DFT results

Task: estimate the transition-state theory on rev-vdW-DF2//r2SCAN+rVV10 result for H2O adsorbed on a full inhibitor layer of acetic acid (bound by AcOH + OH* → C2H3O2* + H2O; 0.7 per nm²) on methyl-functionalized amorphous SiO2 (model of SiOCH) with 2.8 Si-CH3/nm² and 1.4 OH/nm² (1.45 nm² cell) (remark: r2SCAN+rVV10 missed its lab check on layers' densities and losses; one patch of a glass that a learned potential made; the slab may have a lower form).
Answer: Arrhenius activation energy for molecular desorption (250 °C) 0.36 eV, log10 k_des (k_des in s⁻¹) for desorption of the intact molecule at 150 °C 10.8, log10 k_des (k_des in s⁻¹) for desorption of the intact molecule at 250 °C 11.7, log10 k_des (k_des in s⁻¹) for desorption of the intact molecule at 350 °C 12.2 and log10 k_des (k_des in s⁻¹) for desorption of the intact molecule at 450 °C 12.6

Task: estimate the transition-state theory on r2SCAN+rVV10 result for MoF6 adsorbed on a full inhibitor layer of trimethoxy(propyl)silane (bound by Si(nPr)(OMe)3 → SiC5H13O2* + CH2O* + ½ H2; 2.0 per nm²) on bare W(110) slab (1.48 nm² cell) (remark: not checked against measurements; the adsorbed precursor is ionized, so this holds only at about one per cell; with estimated vibrations).
Answer: Arrhenius activation energy for molecular desorption (400 °C) 2.14 eV, log10(ν_des / s⁻¹) for desorption of the intact molecule at 400 °C 15.3, log10 k_des (k_des in s⁻¹) for desorption of the intact molecule at 250 °C -5.3, log10 k_des (k_des in s⁻¹) for desorption of the intact molecule at 400 °C -0.7 and log10 k_des (k_des in s⁻¹) for desorption of the intact molecule at 550 °C 2.2

Q: What does transition-state theory on optB88-vdW//r2SCAN+rVV10 give for bis(ethylcyclopentadienyl)ruthenium adsorbed on a full inhibitor layer of butylphosphonic acid (bound by BuPO3H2 + OH* → PC4H10O3* + H2O; 3.3 per nm²) on amorphous HfO2 surface bearing 6.7 OH groups per nm² (1.19 nm² cell) (remark: not checked against measurements; one patch of a glass that a learned potential made; with estimated vibrations)?
A: The Arrhenius activation energy for molecular desorption (250 °C) is 0.95 eV, the log10 k_des (k_des in s⁻¹) for desorption of the intact molecule at 150 °C is 6.9, the log10 k_des (k_des in s⁻¹) for desorption of the intact molecule at 250 °C is 9.1 and the log10 k_des (k_des in s⁻¹) for desorption of the intact molecule at 350 °C is 10.6.

Q: What does transition-state theory on HSE06-D3(BJ)//r2SCAN+rVV10 give for tetraisopropoxohafnium adsorbed on non-crystalline Si3N4 with 4.3 surface NH2 and 4.3 surface NH per square nanometer (2.33 nm² cell) (remark: not checked against measurements; one patch of a glass that a learned potential made; the slab has a lower form)?
A: The Arrhenius activation energy for molecular desorption (250 °C) is 2.03 eV, the log10 k_des (k_des in s⁻¹) for desorption of the intact molecule at 150 °C is -0.8, the log10 k_des (k_des in s⁻¹) for desorption of the intact molecule at 250 °C is 3.9, the log10 k_des (k_des in s⁻¹) for desorption of the intact molecule at 350 °C is 7.0 and the log10 k_des (k_des in s⁻¹) for desorption of the intact molecule at 450 °C is 9.2.